Computed values

When the Cu8Fe (110) surface (I4/mmm) (t_film = 10.7 Å) is calculated with r2SCAN+rVV10 (remark: not the ground state), the magnetic moment per atom is 0.35 μ_B/atom.

We ran PBEsol+DMFT on a Ga substitutional on Ge in Ni2Ge (P6_3/mmc) (1-in-12 replacement) and found that its long-time d-shell moment in the paramagnet (maximum over sites) is 0.087 μB and its maximum short-time (τ = 0) d-shell moment is 0.999 μB.

When NiHfSi3 (Cmmm) is calculated with HISS, the theoretical band gap Eg is 0.00 eV.

When Nb5Si4 (P6_3/mcm) is calculated with hybrid DFT (HSE06), the DOS near EF (about ±0.4 eV) is 0.420 states/eV per atom.